Calculated properties

Task: estimate the DFT-PBEsol result for [1-210] symmetric tilt grain boundary with (10-13) boundary plane in hcp Hf (remark: the same calculation in r2SCAN missed its lab check).
Answer: GB energy 0.384 J m-2

Q: What does RPBE give for Au (fcc) Σ=5 symmetric tilt GB, GB plane (310), rotation axis [001] (remark: the same calculation in r2SCAN missed its lab check)?
A: The GB energy is 0.330 J m-2.

Task: estimate the DFT-PBEsol result for the (110) twin boundary in monoclinic ZrO2 (remark: not checked against measurements; a lower structure may exist).
Answer: GB energy 0.466 J m-2

Q: What does RPBE give for the [1-10]-axis Σ3 (11-1)/(-1-15) asymmetric tilt CSL boundary in Mo (bcc) (remark: the same calculation in r2SCAN missed its lab check)?
A: The GB energy is 0.951 J m-2.

Task: estimate the DFT-r2SCAN result for the Σ31 (7-32)[11-2] symmetric tilt grain boundary in bcc W (remark: this method missed its lab check).
Answer: GB energy 2.718 J m-2 and interfacial excess volume per unit area 0.31 angstrom

Q: What does RPBE give for the asymmetric 40.5° grain boundary (5 -14 3)/(-5 -13 6) (Σ23) in CsCl-type RuAl (remark: not checked against measurements)?
A: The GB energy is 1.5 J m-2.

Task: estimate the DFT-r2SCAN result for the Σ25 (534)[11-2] symmetric tilt grain boundary in bcc Ta (remark: this method missed its lab check).
Answer: GB energy 1.272 J m-2 and interfacial excess volume per unit area 0.12 angstrom

Q: What does DFT-r2SCAN give for the asymmetric 54.0° grain boundary (-2 -11 8)/(-4 -1 2) (Σ63) in fcc Ir (remark: not checked against measurements; a lower structure may exist)?
A: The GB energy is 2 J m-2.

Q: What does DFT-r2SCAN give for the Σ9 (114)[1-10] symmetric tilt grain boundary in bcc Nb (remark: this method missed its lab check; a lower structure may exist)?
A: The GB energy is 1.199 J m-2 and the interfacial excess volume per unit area is 0.09 angstrom.

Task: estimate the DFT-r2SCAN result for the asymmetric 71° grain boundary (1 0 1)/(-4 3 -5) in D022 Al3Ti (remark: not checked against measurements).
Answer: GB energy 1.43 J m-2

Q: What does DFT-r2SCAN give for the (33-62)[1-100] STGB in hcp Ru (remark: this method missed its lab check)?
A: The GB energy is 1.936 J m-2 and the interfacial excess volume per unit area is 0.29 angstrom.

Q: What does DFT-PBEsol give for the fcc Ag Σ83(735)[11-2] STGB (remark: the same calculation in r2SCAN missed its lab check)?
A: The GB energy is 0.665 J m-2.

Q: What does DFT-r2SCAN give for the Σ19 (532)[-111] symmetric tilt grain boundary in fcc Al (remark: this method missed its lab check)?
A: The GB energy is 0.654 J m-2 and the interfacial excess volume per unit area is 0.45 angstrom.

Task: estimate the DFT-PBEsol result for the rock-salt TiN Σ17 (410)[001] symmetric tilt grain boundary (remark: not checked against measurements).
Answer: GB energy 2.248 J m-2

Q: What does DFT-PBEsol give for the (211) twin boundary in θ-CuAl2 (remark: not checked against measurements)?
A: The GB energy is 0.306 J m-2.

Task: estimate the DFT-PBEsol result for a (122) twin in C54-type TiSi2 (lattice parameters labelled so that a < b < c) (remark: not checked against measurements).
Answer: GB energy 1.411 J m-2

Task: estimate the RPBE result for the Σ65 (810)[001] symmetric tilt grain boundary in fcc Rh (remark: the same calculation in r2SCAN missed its lab check).
Answer: GB energy 1.356 J m-2

Task: estimate the DFT-r2SCAN result for the asymmetric 50.1° grain boundary (2 -3 0)/(-2 8 -7) (Σ39) in fluorite NiSi2 (remark: not checked against measurements; a lower structure may exist; may depend on the cell's size).
Answer: GB energy 1.06 J m-2

Q: What does DFT-PBEsol give for the symmetric Σ13 (431) [-111] tilt boundary in face-centered cubic copper (remark: the same calculation in r2SCAN missed its lab check)?
A: The GB energy is 0.977 J m-2.

Q: What does DFT-PBEsol give for the Σ5 (310)[001] symmetric tilt grain boundary in C11b WSi2 (remark: not checked against measurements)?
A: The GB energy is 1.461 J m-2.

Task: estimate the DFT-r2SCAN result for the (50-54) twin boundary in WC-type TaN (remark: not checked against measurements; a lower structure may exist).
Answer: GB energy 2.505 J m-2 and grain boundary excess volume per unit area 0.55 angstrom

Q: What does DFT-r2SCAN give for the Σ59 (553)[1-10] symmetric tilt grain boundary in rock-salt MgO (remark: not checked against measurements)?
A: The GB energy is 2.402 J m-2 and the grain boundary excess volume per unit area is 0.52 angstrom.

Q: What does DFT-r2SCAN give for the Σ5 (001) twist grain boundary in diamond-cubic C (remark: not checked against measurements)?
A: The GB energy is 4.887 J m-2 and the grain boundary excess volume per unit area is 0.33 angstrom.

Task: estimate the DFT-r2SCAN result for the Σ3 (110) twist grain boundary in bcc V (remark: this method missed its lab check).
Answer: GB energy 0.237 J m-2 and interfacial excess volume per unit area 0.23 angstrom